Simulation summary

With RPBE//rev-vdW-DF2, we obtain for *Ir(CH2CHCH2)3 → *Ir(CH2CHCH2)2(CH2CCH2) + *H over Ir(211) (remark: this method puts whole depositions too far uphill) a ΔrE for separately adsorbed species of -0.82 eV.
Calculations on the removal of one surface atom as GeF2(g) on F-adsorbed Ge(100) (θ = 7.8 F/nm², clean starting surface: p(2×2), buckled dimers) (1.28 nm² supercell) with rev-vdW-DF2//r2SCAN+rVV10 (remark: not checked against measurements; a rebuilt layer, which a real surface needn't reach; an upper bound) yield a ΔE_removal at the most favorable site found, with any ligands drawn from the surface of 1.29 eV.
Calculations on a W-on-Mo substitution (WMo) in MoSi2 (space group #139) with PBEsol + defect scattering theory (remark: not checked against measurements; only the initial slope, as a whole at.% may add far less; spin-orbit coupling would change it) yield a Δρ0,avg/c in the dilute limit of 0.557 μΩ cm per at.%.
With r2SCAN, we obtain for a B-on-O substitution (BO) in LiNbO3-type LiTaO3 a net atomic charge of B from Bader analysis, defect charge state +5 of 2.42 e and a net atomic charge of B from Bader analysis, defect charge state +3 of 1.24 e.
Calculations on a Ge-on-Cd substitution (GeCd) in hexagonal CdS with DD-RSH-CAM yield a nearest-neighbor Ge-S distance (charge state +2) of 2.24 Å and a germanium displacement from the lattice site in the +2 charge state of 0.01 Å.
With r2SCAN+rVV10, we obtain for WF6 adsorbate on a fluorinated wurtzite-type ZnO(10-10) slab, 11.9 F atoms/nm² (intact molecule, surface coverage 0.75 nm^-2) (remark: the surface is metastable, as it has a lower form; at best metastable, as a reacted form is lower in r2SCAN+rVV10; a bond of the surface opens) a net Bader charge of the adsorbate of -0.40 e and an adsorption-induced vacuum level shift of 0.07 eV.
Calculations on an Al-on-Hf substitution (AlHf) in HfZrO4 (space group #2) (chemically ordered alloy) with r2SCAN with HSE06 band edges + a polaron self-interaction correction (remark: a charge may not be stable; this method missed its lab check on levels) yield a ZPL position for electron capture by a center of charge 0 of 4.29 eV, a relaxation energy for electron capture in charge state 0 of 1.22 eV, a ⟨ħω⟩ (e⁻ capture, initial q = 0) of 53 meV, a HR factor S, lower limit (e⁻ capture, charge state 0) of 23.0, a classical electron capture barrier ΔEb (initial charge 0) of 1.93 eV and a 300 K emission peak width (FWHM) for capture of a CBM electron by the 0 charge state of 0.68 eV.
Calculations on one impact of a neutral 25 eV He atom on W(100) without adsorbates (incident along the normal, on a line that passes 1.18 Å from W at the top and 1.37 Å from W 1.5 Å below the top, slab at 0 K, at the moment of the greatest force on the projectile) with r2SCAN (remark: not checked against measurements; one trajectory, not a mean) yield a system potential energy measured from that of the unperturbed target and the free projectile of 20.10 eV.